orthorhombic La₅PdCu₂ in Fmmm, neutral La antisite on the Cu site, 32-atom cell | HSE | average DOS within approximately ±0.4 eV of the Fermi level 0.886 states/eV per atom
triclinic Zn₂BiVO₆ in P-1, Bi-site Ti, 1 in 4 | r2SCAN+rVV10 | substitution energy E_sub -3.41 eV
trigonal ScPd₂In₂ in P-3m1, (0001) slab, 5.5 Å film | MS-PBEl | WF 4.22 eV
tetragonal CaGa₃Al in I4mm, (100) slab, 10.8 Å film | HSE | computed E_gap 0.00 eV
tetragonal IrGaAl₄ in I4₁/amd | OFR2 (remark: doubtful: it includes the strain energy of another functional's geometry) | formation energy from the elements -0.46 eV/atom
tetragonal Ca₂Cu₄Ga₃Si in P-4m2, Cu-site Au (site 1 of 3), 25% Au | PBEsol+D3 (remark: doubtful) | average DOS within approximately ±0.4 eV of the Fermi level 0.401 states/eV per atom
orthorhombic Mg₂OS in Pmmn, neutral interstitial H, 32-atom cell, from the pure elements | GGA-PBEsol | E_f 3.19 eV
InSn3 in I4/mmm, Pb substituting for In, 1 in 8 | GGA-PBEsol (remark: doubtful) | substitution energy E_sub -0.04 eV
hexagonal LaRh₆Sn₄ in P-6m2 | HSE | average DOS within approximately ±0.4 eV of the Fermi level 0.328 states/eV per atom
monoclinic HfTiGe₄ in C2/m, (110) slab, 5.9 Å film | HSEsol | computed E_gap 0.00 eV
monoclinic CsO₃ (caesium ozonide) in P2₁/c, (001) slab, 3.9 Å film | HSE (remark: doubtful: this k-mesh is coarse for a metal) | conduction band minimum below the vacuum level 3.79 eV
Hf3S4Te2 in P3m1, Ta substituting for Hf (site 2 of 3), 1 in 12 | LDA (remark: doubtful: it includes the strain energy of another functional's geometry) | substitution energy E_sub 2.13 eV
tetragonal ZrVGe in I4/mmm, (001) slab, 14.4 Å film | r2SCAN+rVV10 | average DOS within approximately ±0.2 eV of the Fermi level 0.560 states/eV per atom
rhombohedral NaAl₁₁N₁₂ in R3, far pair | SOGGA (remark: doubtful: the cell, or its vacuum, may be too small for this result) | net spin magnetization integrated over the cell 0.324 μB
orthorhombic Ir₂AuZn₃ in Cmmm, neutral Zn antisite on the Ir site, 24-atom cell, from the pure elements | r²SCAN | E_f 0.51 eV
cubic MgAuSb in F-43m, (110) slab, 11.4 Å film | HSE | average DOS within approximately ±0.2 eV of the Fermi level 0.155 states/eV per atom